First-principles data

* TiZrHf₂O₈ in P4̄2m, +0.8% uniaxial strain along [100]: PBE length of lattice vector c 5.081 angstrom, volumetric mass density 7.864 g/cc, average nearest-neighbor distance 2.003 angstrom, smallest first-neighbour distance of zirconium 2.113 angstrom, largest Zr–ligand distance in the first coordination shell 2.349 angstrom, average strain perpendicular to the loading direction -0.233 %
* Al₄As₃Sb in Cm: PBEsol lattice parameter a 13.60 angstrom, lattice parameter b 4.103 angstrom, length of lattice vector c 7.107 angstrom, volumetric mass density 3.863 g/cc, average nearest-neighbor distance 2.481 angstrom, angle β between the conventional lattice vectors a and c 100.0 deg
* corundum V₂O₃: LDA (remark: doubtful) electronic DOS in a window of about ±0.2 eV centered on the Fermi energy 0.368 states/eV per atom, spin polarisation of the electronic states near the Fermi level 9.45 %
* SrGa2TiO6 in R32: AM05 theoretical band gap E_g 1.94 eV
* ZnCd₂S₃ in C2: PBEsol lattice parameter a 12.68 angstrom, lattice parameter b 5.649 angstrom, length of lattice vector c 8.012 angstrom, volumetric mass density 4.719 g/cc, average nearest-neighbor distance 2.391 angstrom, angle β between the conventional lattice vectors a and c 108.7 deg
* PbFCl-type BiOBr, +1.5% uniaxial strain along [100], other dimensions held: HSE03 theoretical band gap E_g 2.77 eV; vs measured: unstrained BiOBr (tetragonal matlockite, P4/nmm): optical gap 2.64 eV
* NbWTi2O8 in P2/m: RPBE (remark: doubtful: it includes the strain energy of another functional's geometry) heat of formation -2.35 eV per atom
* GaCuBr₄ in C2/m, +1% uniaxial strain along [010]: SevenNet-l3i5+D3(BJ) (machine-learned potential) total energy per atom referenced to zero strain 0.212 meV per atom, uniaxial stress (+ tensile, − compressive) 0.211 GPa
* AlGa₂ScN₄ in Pm: LDA volumetric mass density 4.806 g/cc, average nearest-neighbor distance 1.915 angstrom, lattice parameter a 5.132 angstrom, lattice parameter b 3.214 angstrom, length of lattice vector c 5.600 angstrom, angle β between the conventional lattice vectors a and c 90.11 deg
* HfTa2O6 in P-3m1, on the lattice of HfZr2O6: PBEsol electronic DOS in a window of about ±0.2 eV centered on the Fermi energy 0.452 states/eV per atom
* Sn₃SSe₅ in R3, +1.5% biaxial strain in the (0001) plane, other dimensions held: PBE+D3 total energy per atom referenced to zero strain 4.616 meV per atom, mean in-plane stress σ_∥ (positive = tensile) 1.748 GPa
* AlInN2 in P3m1: LDA theoretical E_g^dir 0.887 eV; vs measured: Al0.5In0.5N (alloy, wurtzite, P63mc): optical gap 2.56 eV (film, sputtered on sapphire, degenerate n-type 10^20-10^21 cm-3, Burstein-Moss shifted)
* HfSi₂C₃ in P3m1: rVV10 (remark: doubtful: it includes the strain energy of another functional's geometry) heat of formation -0.07 eV per atom
* Pb₃MgO₄ in I4mm: rev-vdW-DF2 volumetric mass density 7.565 g/cc, average nearest-neighbor distance 2.135 angstrom, lattice parameter a 5.693 angstrom, length of lattice vector c 9.616 angstrom, Pb-site bond length averaged over the 4 nearest neighbours 2.343 angstrom
* 4H-SiC, -1.5% biaxial strain in the (0001) plane: GFN1-xTB (tight binding) conduction-band effective mass 0.53 m_0; vs measured: unstrained SiC (4H, P63mc): electron mass 0.36 m_e (300 K)
* CsCl-type RuSi in Pm3̄m, -1.5% biaxial strain in the (110) plane: PET-MAD-S 1.6 (machine-learned potential) (remark: without LO-TO splitting) highest-frequency Γ mode without LO–TO splitting 292 cm⁻¹
* WSe2, sheet: PBEsol heat of formation -0.47 eV per atom
* GeBiGaSe₄ in I4̄m2: PBEsol average volume per atom 24.9 Å3/atom
* VMg₇ in I4/mmm, -2.4% biaxial strain in the (110) plane: PBE magnetic moment 0.00 μB/atom
* FeNiO2 in P4/mmm: PBE average volume per atom 9.6 Å3/atom
* TiSiC₂ in P6₃mc, +1.6% biaxial strain in the (11-20) plane: PBE theoretical band gap E_g 1.08 eV
* AuIn₃Ag₃Sb in Pmm2: PET-OMAD-S (machine-learned potential) (remark: without LO-TO splitting) highest-frequency Γ mode without LO–TO splitting 150 cm⁻¹
* Mo₃WSe₂Te₆ in Pm: rev-vdW-DF2 hole effective mass (harmonic mean over directions) 1.390 m_0
* Hf2TaNbC4 in Imma, Imma order with 46% unlike pairs: PET-MAD-S 1.6 (machine-learned potential) heat of formation -0.95 eV per atom